Computed values

At the PBE level, Al substituting for Fe in FeCo$_2$Ni in P4/mmm (25% Al doping) shows a density of electronic states g(E) within roughly 0.4 eV on either side of the Fermi level of 0.956 states/eV per atom, a near-E$_F$ spin polarization of -52.98 %, a total magnetization of the cell of 21.8 μ_B and a maximum spin magnetic moment on a single atom of 2.713 μ_B.

According to PBE, NiAs-type PtBi in P63/mmc has a density of electronic states g(E) within roughly 0.4 eV on either side of the Fermi level of 0.456 states/eV per atom.

According to r²SCAN, W3GeSi5 in Fmm2 has a density of electronic states g(E) within roughly 0.4 eV on either side of the Fermi level of 0.111 states/eV per atom.

At the GFN1-xTB (tight binding) level, WMo$_2$VS$_8$ in Cm shows a density of electronic states g(E) within roughly 0.4 eV on either side of the Fermi level of 0.447 states/eV per atom.

According to r²SCAN, ZrSSe in P6$_3$mc has a density of electronic states g(E) within roughly 0.4 eV on either side of the Fermi level of 0.129 states/eV per atom.

At the PBE level, a neutral Ge vacancy (next to 3 Ge and 1 Sn) in SnGe$_3$ in R3m (calculated in a cell of 28 atoms) shows a density of electronic states g(E) within roughly 0.4 eV on either side of the Fermi level of 0.248 states/eV per atom.

According to r²SCAN, orthorhombic palladium diselenide in Pbca has a density of electronic states g(E) within roughly 0.4 eV on either side of the Fermi level of 0.568 states/eV per atom.

According to PBE, a neutral O interstitial in ZnSnN2 in P-6m2 (32-atom cell) has a density of electronic states g(E) within roughly 0.4 eV on either side of the Fermi level of 0.106 states/eV per atom.

At the WC level, Bi substituting for As (7-fold site) in zirconium diarsenide in Pnma (1-in-16 replacement) shows a density of electronic states g(E) within roughly 0.4 eV on either side of the Fermi level of 0.213 states/eV per atom.

According to r²SCAN, rock-salt HfC in Fm-3m has a density of electronic states g(E) within roughly 0.4 eV on either side of the Fermi level of 0.126 states/eV per atom.

At the r²SCAN level, a neutral C interstitial in Ti$_3$NbN$_4$ in P4/mmm (calculated in a cell of 32 atoms) shows a density of electronic states g(E) within roughly 0.4 eV on either side of the Fermi level of 0.394 states/eV per atom.

According to r²SCAN+rVV10, NbW$_3$Se$_2$S$_2$Te$_4$ in Pm (remark: doubtful) has a density of electronic states g(E) within roughly 0.4 eV on either side of the Fermi level of 0.296 states/eV per atom.

At the LDA level, a neutral Se vacancy (next to 3 Nb) in WNbS$_2$Se$_2$ in P3m1 (calculated in a cell of 24 atoms) shows a density of electronic states g(E) within roughly 0.4 eV on either side of the Fermi level of 0.263 states/eV per atom.

At the r²SCAN level, a neutral O interstitial in VIr$_3$ in Pm$\bar{3}$m (calculated in a cell of 32 atoms) shows a density of electronic states g(E) within roughly 0.4 eV on either side of the Fermi level of 0.596 states/eV per atom.

At the MS2 level, F substituting for H (14-fold site) in La$_2$H$_5$ in I4$_1$/amd (10% F doping) shows a density of electronic states g(E) within roughly 0.4 eV on either side of the Fermi level of 0.158 states/eV per atom.

At the PBEsol level, Ag3Ga in R-3m shows a density of electronic states g(E) within roughly 0.4 eV on either side of the Fermi level of 0.321 states/eV per atom.